{"formula": "amorphous mixed oxide of indium, gallium and zinc in the atomic proportions 5:1:6", "case": "Zn atom (bonded to 4 O; 3.95 Å from the defect) at interstitial H (charge +1; as a hydroxyl; nearest metals Zn at 2.5 Å, In at 2.6 Å, In at 2.7 Å, In at 3.1 Å and Ga at 3.2 Å)", "xc": "DFT-r2SCAN", "remark": "such values missed their lab check; a learned potential made the glass; the sign means little, as η is near 1", "zinc-67 quadrupolar coupling C_Q [MHz]": 19.8, "electric field gradient asymmetry parameter": 1}